Simulation summary

compound, symmetry, case, theory, remark, result
silicon carbide (SiC), "Ama2, orthorhombic", "(100) surface plane, film thickness 5.7 Å", DFT-PBEsol, -, DOS near EF (about ±0.2 eV) 0.344 states/eV per atom
Cu-Al compound Cu2Al3, "P-3m1, trigonal", "(10-10) surface plane, film thickness 3.6 Å", DFT-PBEsol, -, DOS near EF (about ±0.2 eV) 0.551 states/eV per atom
MoC, -, "(11-20) film, about 7 Å thick, with Ge for the outermost C", DFT (LDA), -, DOS near EF (about ±0.2 eV) 0.634 states/eV per atom
Y-Pt-Zn compound Y2PtZn, "P4/mmm, tetragonal", "(110) surface plane, film thickness 7.5 Å", DFT-PBE, -, DOS near EF (about ±0.2 eV) 0.763 states/eV per atom
tin germanide SnGe3, "R3m, rhombohedral", -, DFT-r2SCAN, -, DOS near EF (about ±0.2 eV) 0.049 states/eV per atom
hafnium titanium silicide HfTiSi2, -, "(010) slab, ~10 Å thick, indexed on the ordered crystal's axes, outermost Hf replaced by Ta", DFT (LDA), -, DOS near EF (about ±0.2 eV) 0.723 states/eV per atom; highest spin moment of any atom 0.000 Bohr magnetons
Nb2CN, R-3m, "(10-10) surface, 3.6 Å film", DFT-PBE, -, DOS near EF (about ±0.2 eV) 0.480 states/eV per atom
nickel monosilicide (NiSi), -, "(001) slab, ~8 Å thick", DFT-PBE, -, DOS near EF (about ±0.2 eV) 0.523 states/eV per atom
Fe5Co, Cmmm, -, DFT-PBEsol, doubtful, DOS near EF (about ±0.2 eV) 0.755 states/eV per atom
manganese (Mn), "Fm-3m, cubic", "(110) surface plane, film thickness 16.1 Å", DFT-PBEsol, doubtful, DOS near EF (about ±0.2 eV) 1.523 states/eV per atom
Y-Pd-Pb compound Y2Pd2Pb, "P4/mbm, tetragonal", "(100) surface plane, film thickness 11.6 Å", rev-vdW-DF2, doubtful, DOS near EF (about ±0.2 eV) 0.546 states/eV per atom
Si3C, R3m, "(11-20) surface, 16.5 Å film", DFT-PBE, -, DOS near EF (about ±0.2 eV) 0.214 states/eV per atom